Computed values

According to r2SCAN, Pb on the Sb site (Pb<sub>Sb</sub>) in BaLaPd<sub>2</sub>Sb<sub>2</sub> [P-3m1] (1 in 8) has a density of states within about 0.4 eV of the Fermi level of 0.403 states/eV per atom. At the HSE06 level, the neutral vanadium vacancy (Vac<sub>V</sub>) in Au<sub>2</sub>Pd<sub>5</sub>V [I4/mmm] (32-atom cell) (remark: doubtful: a missing or small moment may come from starting with too little spin, or none) shows a density of states within about 0.4 eV of the Fermi level of 0.472 states/eV per atom. According to PBEsol+SOC, AuGeSrZn<sub>2</sub> [Fmm2] has a density of states within about 0.4 eV of the Fermi level of 0.322 states/eV per atom. According to TM, CSc<sub>2</sub> [P-3m1] has a density of states within about 0.4 eV of the Fermi level of 0.782 states/eV per atom.